DFT results

crystal & method & remark & result \\
\hline
Fe_Zr in free-standing monolayer 1T-ZrS₂ & rev-vdW-DF2 & a lower bound, as the guest's own compounds aren't counted; not checked against measurements & ΔEf, neutral charge state, Zr-rich, Fe supplied by bcc Fe 5.19 eV; ΔEf, neutral charge state, S-rich, Fe supplied by bcc Fe 0.49 eV \\
Ni on W's site beside a vacancy of S in free-standing monolayer 2H-WS2 & r²SCAN+rVV10 & a lower bound, as the guest's own compounds aren't counted; not checked against measurements & neutral dopant formation energy in W-rich conditions with fcc Ni as the dopant reference 4.46 eV; neutral dopant formation energy in S-rich conditions with fcc Ni as the dopant reference 3.19 eV \\
Ni adatom on free-standing monolayer SnS (puckered) & r²SCAN+rVV10 & the same atoms are lower as another defect; not checked against measurements & zero-charge defect formation energy, bulk fcc nickel reservoir 1.38 eV \\
single Ta-for-Mo substitution in a freestanding 2H-MoS₂ monolayer strained in plane to εxx = εyy = −2% & hybrid DFT (HSE06) & a lower bound, as the guest's own compounds aren't counted; not checked against measurements & ΔEf, neutral charge state, Mo-rich, Ta supplied by bcc Ta -0.07 eV; ΔEf, neutral charge state, S-rich, Ta supplied by bcc Ta -2.95 eV \\
paired Nb_W and P_Se substitutionals at adjacent sites in free-standing monolayer 2H-WSe₂ & hybrid DFT (HSE06) & depends on the cell's size; not checked against measurements & formation energy when neutral (from bcc Nb, black P, bcc W and solid Se) 0.74 eV \\
substitutional Fe on the B site (Fe_B) in freestanding monolayer h-BN & rev-vdW-DF2 & depends on the cell's size; a lower bound, as the guest's own compounds aren't counted; not checked against measurements & ΔEf, neutral charge state, B-rich, Fe supplied by bcc Fe 6.39 eV; ΔEf, neutral charge state, N-rich, Fe supplied by bcc Fe 3.84 eV \\
Cr on the W sublattice in 2D Janus WSSe (2H, free-standing monolayer) & hybrid DFT (HSE06) & a hybrid suits the metal reservoir poorly; not checked against measurements & neutral-defect formation energy versus bcc Cr and bcc W 1.40 eV \\